{"compound": "In₅Hf₄Mg", "space_group": "P4/mmm", "method": "DFT (PBEsol)", "electronic DOS in a window of about ±0.4 eV centered on the Fermi energy [states/eV per atom]": 0.572}
{"compound": "Cu₈Au₇V", "space_group": "I4/mmm", "system": "dopant pair: middle", "method": "DFT (r2SCAN)", "electronic DOS in a window of about ±0.4 eV centered on the Fermi energy [states/eV per atom]": 0.379, "spin polarisation in the vicinity of the Fermi level [%]": 15.71, "maximum atom-resolved spin moment [Bohr magnetons]": 2.377}
{"compound": "CuAu₆", "space_group": "P4/mmm", "method": "AM05", "electronic DOS in a window of about ±0.4 eV centered on the Fermi energy [states/eV per atom]": 0.266}
{"compound": "MgLaPt4Al2", "space_group": "R-3m", "system": "Cd substituting for Al, 1 in 8", "method": "r2SCAN+SOC", "electronic DOS in a window of about ±0.4 eV centered on the Fermi energy [states/eV per atom]": 0.373}
{"compound": "FeCo11Ni3Cu3", "space_group": "P3", "system": "far pair", "method": "vdW-DF2", "electronic DOS in a window of about ±0.4 eV centered on the Fermi energy [states/eV per atom]": 0.932, "spin polarisation in the vicinity of the Fermi level [%]": -62.50, "total magnetic moment per cell [Bohr magnetons]": 44.17, "maximum atom-resolved spin moment [Bohr magnetons]": 2.509}
{"compound": "W₃TaS₅Se₃", "space_group": "Pm", "system": "neutral sulfur vacancy defect (site 5 of 5), cell size N_atoms = 24", "method": "HSE06+D3(BJ)", "remark": "doubtful: the average over energy may be far from the value at the Fermi level itself, and can even change the other way", "electronic DOS in a window of about ±0.4 eV centered on the Fermi energy [states/eV per atom]": 0.074}
{"compound": "CaAu6Zn6", "space_group": "C2/m", "system": "neutral Zn vacancy (site 1 of 2), 26-atom cell", "method": "DFT (r2SCAN)", "electronic DOS in a window of about ±0.4 eV centered on the Fermi energy [states/eV per atom]": 0.289}
{"compound": "beta-Mn-type Al₂Mo₃C", "system": "oxygen-on-carbon substitution, 1 out of 4", "method": "DFT (LDA)", "electronic DOS in a window of about ±0.4 eV centered on the Fermi energy [states/eV per atom]": 0.698}
{"compound": "Al₁₂Ga₃Zn", "space_group": "P4/mmm", "method": "hybrid DFT (HSE06)", "electronic DOS in a window of about ±0.4 eV centered on the Fermi energy [states/eV per atom]": 0.358}
{"compound": "Ni2Cu4Al9", "space_group": "P-3m1", "system": "neutral Al-on-Cu antisite (next to 8 Al and 3 Cu), 45-atom cell", "method": "BLYP", "electronic DOS in a window of about ±0.4 eV centered on the Fermi energy [states/eV per atom]": 0.275}
{"compound": "La₆As₂SeS₃", "space_group": "C2/m", "system": "neutral native sulfur interstitial, cell size N_atoms = 36", "method": "DFT (PBEsol)", "electronic DOS in a window of about ±0.4 eV centered on the Fermi energy [states/eV per atom]": 0.396}
{"compound": "GaIn₅N₃PAs₂", "space_group": "Cm", "method": "DFT (PBEsol)", "electronic DOS in a window of about ±0.4 eV centered on the Fermi energy [states/eV per atom]": 0.131, "mixing enthalpy with respect to P31m In₆N₃PAs₂ and P31m Ga₆N₃PAs₂ [meV per atom]": -38.43}